First-principles data

amorphous phase of InGaZnO4 (270 K/ps quench), O atom (neighbours Zn at 1.96 Å (which has 4 O), Zn at 1.98 Å (4 O), In at 2.05 Å (4 O); 2.93 Å from the defect) at an O vacancy (charge +2; the missing O was bonded to 1 In and 2 Zn; nearest metals Zn at 1.9 Å, Zn at 2.3 Å, In at 2.4 Å, Zn at 3.3 Å and In at 3.3 Å), broadening of 1 eV, energy axis shifted so the ZnO peak matches experiment; r2SCAN with half a core hole (remark: such values missed their lab check; a learned potential made the glass); oxygen K-edge XAS onset (0.25 Mb cross-section threshold): 530.31 eV; center of gravity of the O K-edge absorption from 528 to 548 eV: 538.64 eV; location of the 1st of 4 maxima in the O K-edge absorption cross-section: 533.6 eV; energy of the 2nd of 4 peaks in the O K-edge XANES: 537.7 eV; energy of the 3rd of 4 absorption maxima at the oxygen K edge: 542.2 eV; O K-edge NEXAFS peak position (4th of 4): 546.3 eV